DFT results

Task: estimate the transition-state theory on ωB97M-V//r2SCAN+rVV10 result for tricarbonyl(cycloheptatriene)molybdenum adsorbed on a full inhibitor layer of butylphosphonic acid (bound by BuPO3H2 + OH* → PC4H10O3* + H2O; 3.4 per nm²), less one molecule per cell, on OH-terminated amorphous SiO₂ (4.1 OH nm⁻²) (simulation cell cross-section 1.45 nm²) (remark: not checked against measurements; one patch of a glass that a learned potential made; the slab has a lower form; with estimated vibrations).
Answer: Arrhenius E_des for intact molecular desorption at 250 °C 0.67 eV, base-10 logarithm of the rate constant for desorption of the intact molecule in s⁻¹ at 150 °C 10.0, base-10 logarithm of the rate constant for desorption of the intact molecule in s⁻¹ at 250 °C 11.5 and base-10 logarithm of the rate constant for desorption of the intact molecule in s⁻¹ at 350 °C 12.5

Task: estimate the transition-state theory on rev-vdW-DF2//r2SCAN+rVV10 result for MoO2Cl2 adsorbed on a full inhibitor layer of diethyl sulfide (bound by Et2S → C2H5S* + C2H5*; 2.2 per nm²), less one molecule per cell, on clean (100)-oriented TiN surface (simulation cell cross-section 1.78 nm²) (remark: not checked against measurements; with estimated vibrations).
Answer: Arrhenius E_des for intact molecular desorption at 400 °C 3.80 eV, base-10 logarithm of the rate constant for desorption of the intact molecule in s⁻¹ at 250 °C -17.5, base-10 logarithm of the rate constant for desorption of the intact molecule in s⁻¹ at 400 °C -9.3 and base-10 logarithm of the rate constant for desorption of the intact molecule in s⁻¹ at 550 °C -4.2

Q: What does transition-state theory on optB88-vdW//r2SCAN+rVV10 give for Hf(NO3)4 adsorbed on a full inhibitor layer of acetic acid (bound by AcOH → C2H3O2* + ½ H2; 7.6 per nm²), less one molecule per cell, on bare ruthenium(0001) (simulation cell cross-section 1.57 nm²) (remark: not checked against measurements; the adsorbed precursor has a lower state, perhaps behind a barrier; the adsorbed precursor is ionized, so this holds only at about one per cell; with estimated vibrations)?
A: The Arrhenius E_des for intact molecular desorption at 250 °C is 0.90 eV, the base-10 logarithm of the rate constant for desorption of the intact molecule in s⁻¹ at 150 °C is 6.9, the base-10 logarithm of the rate constant for desorption of the intact molecule in s⁻¹ at 250 °C is 9.0 and the base-10 logarithm of the rate constant for desorption of the intact molecule in s⁻¹ at 350 °C is 10.3.

Task: estimate the transition-state theory on ωB97M-V//r2SCAN+rVV10 result for tricarbonyl(trimethylenemethane)ruthenium adsorbed on β-Si₃N₄(0001) surface terminated with 6.0 OH nm⁻² and 6.0 NH nm⁻² (simulation cell cross-section 1.50 nm²) (remark: not checked against measurements; the slab has a lower form).
Answer: Arrhenius E_des for intact molecular desorption at 250 °C 0.60 eV, base-10 logarithm of the rate constant for desorption of the intact molecule in s⁻¹ at 150 °C 10.2, base-10 logarithm of the rate constant for desorption of the intact molecule in s⁻¹ at 250 °C 11.6, base-10 logarithm of the rate constant for desorption of the intact molecule in s⁻¹ at 350 °C 12.5 and base-10 logarithm of the rate constant for desorption of the intact molecule in s⁻¹ at 450 °C 13.1

Task: estimate the transition-state theory on rev-vdW-DF2//r2SCAN+rVV10 result for MoCl5 adsorbed on a full inhibitor layer of CF3COOH (bound by CF3COOH → C2OF3* + O* + ½ H2; 3.4 per nm²), less one molecule per cell, on bare W(110) (1.48 nm² cell) (remark: not checked against measurements; with estimated vibrations).
Answer: Arrhenius E_des for intact molecular desorption at 400 °C 1.97 eV, base-10 logarithm of the rate constant for desorption of the intact molecule in s⁻¹ at 250 °C -0.4, base-10 logarithm of the rate constant for desorption of the intact molecule in s⁻¹ at 400 °C 3.9 and base-10 logarithm of the rate constant for desorption of the intact molecule in s⁻¹ at 550 °C 6.6

Task: estimate the transition-state theory on rev-vdW-DF2//r2SCAN+rVV10 result for MoO2Cl2 adsorbed on a full inhibitor layer of benzotriazole (bound by benzotriazole → C6H5N3*; 2.0 per nm²), less one molecule per cell, on bare Mo(110) (1.54 nm² cell) (remark: not checked against measurements; with estimated vibrations).
Answer: Arrhenius E_des for intact molecular desorption at 400 °C 4.35 eV, base-10 logarithm of the rate constant for desorption of the intact molecule in s⁻¹ at 250 °C -23.8, base-10 logarithm of the rate constant for desorption of the intact molecule in s⁻¹ at 400 °C -14.4 and base-10 logarithm of the rate constant for desorption of the intact molecule in s⁻¹ at 550 °C -8.5

Q: What does transition-state theory on rev-vdW-DF2//r2SCAN+rVV10 give for diethyl disulfide adsorbed on bare copper(111) (simulation cell cross-section 0.88 nm²) (remark: this method missed its lab check on desorption; crowded by its periodic images)?
A: The Arrhenius E_des for intact molecular desorption at 250 °C is 1.04 eV, the base-10 logarithm of the rate constant for desorption of the intact molecule in s⁻¹ at 150 °C is 4.7, the base-10 logarithm of the rate constant for desorption of the intact molecule in s⁻¹ at 250 °C is 7.1, the base-10 logarithm of the rate constant for desorption of the intact molecule in s⁻¹ at 350 °C is 8.7 and the base-10 logarithm of the rate constant for desorption of the intact molecule in s⁻¹ at 450 °C is 9.8.

Task: estimate the transition-state theory on optB88-vdW//r2SCAN+rVV10 result for MoO2Cl2 adsorbed on a full inhibitor layer of (dimethylamino)trimethylsilane (bound by SiMe3(NMe2) → SiC3H9* + C2H6N*; 0.8 per nm²) on unpassivated a-HfO₂ slab without adsorbates (simulation cell cross-section 1.19 nm²) (remark: not checked against measurements; one patch of a glass that a learned potential made; with estimated vibrations).
Answer: Arrhenius E_des for intact molecular desorption at 400 °C 1.34 eV, base-10 logarithm of the rate constant for desorption of the intact molecule in s⁻¹ at 250 °C 4.1, base-10 logarithm of the rate constant for desorption of the intact molecule in s⁻¹ at 400 °C 7.0 and base-10 logarithm of the rate constant for desorption of the intact molecule in s⁻¹ at 550 °C 8.8

Q: What does transition-state theory on ωB97M-V//r2SCAN+rVV10 give for bis(ethylcyclopentadienyl)ruthenium adsorbed on a full inhibitor layer of (dimethylamino)trimethylsilane (bound by SiMe3(NMe2) + H* → SiC3H9* + C2H7N; 2.7 per nm²) on OH-terminated amorphous Al₂O₃ (7.2 OH nm⁻²) (simulation cell cross-section 1.11 nm²) (remark: not checked against measurements; one patch of a glass that a learned potential made; the slab has a lower form; with estimated vibrations)?
A: The Arrhenius E_des for intact molecular desorption at 250 °C is 0.76 eV, the base-10 logarithm of the rate constant for desorption of the intact molecule in s⁻¹ at 150 °C is 9.1, the base-10 logarithm of the rate constant for desorption of the intact molecule in s⁻¹ at 250 °C is 10.9 and the base-10 logarithm of the rate constant for desorption of the intact molecule in s⁻¹ at 350 °C is 12.0.